{"compound": "PtCu2", "space_group": "Fm-3m", "system": "on the lattice of PtAl2", "method": "HSE", "remark": "without LO-TO splitting", "highest phonon wavenumber at q = 0 (without LO–TO splitting) [cm-1]": 164}
{"compound": "orthorhombic ordered Zn0.4Cd0.6S0.2Se0.8", "space_group": "No. 44", "system": "+1.5% biaxial strain in (001), no Poisson relaxation", "method": "Stillinger-Weber (force field)", "remark": "without LO-TO splitting", "highest phonon wavenumber at q = 0 (without LO–TO splitting) [cm-1]": 358}
{"compound": "MnCo5P", "space_group": "P4/mmm", "method": "GGA-PBEsol", "remark": "without LO-TO splitting", "highest phonon wavenumber at q = 0 (without LO–TO splitting) [cm-1]": 430}
{"compound": "tetragonal tungsten boride W2B", "space_group": "No. 140", "system": "uniaxial strain ε = +4.5% along [100]", "method": "r²SCAN", "remark": "without LO-TO splitting", "highest phonon wavenumber at q = 0 (without LO–TO splitting) [cm-1]": 579}
{"compound": "KZnP", "space_group": "P63/mmc", "system": "on the lattice of RbZnP", "method": "HSE", "remark": "without LO-TO splitting", "highest phonon wavenumber at q = 0 (without LO–TO splitting) [cm-1]": 309}
{"compound": "trigonal ordered Ga0.75Al0.25As0.5Sb0.5", "space_group": "No. 156", "system": "-3% biaxial strain in (11-20), no Poisson relaxation", "method": "PET-MAD-S 1.6 (machine-learned potential)", "remark": "without LO-TO splitting", "highest phonon wavenumber at q = 0 (without LO–TO splitting) [cm-1]": 393}
{"compound": "hexagonal cerium silver germanide CeAgGe", "space_group": "No. 186", "method": "GGA-PBEsol", "remark": "without LO-TO splitting", "highest phonon wavenumber at q = 0 (without LO–TO splitting) [cm-1]": 197}
{"compound": "CaZn2Sn", "space_group": "Fm-3m", "method": "GGA-PBEsol", "remark": "without LO-TO splitting", "highest phonon wavenumber at q = 0 (without LO–TO splitting) [cm-1]": 190}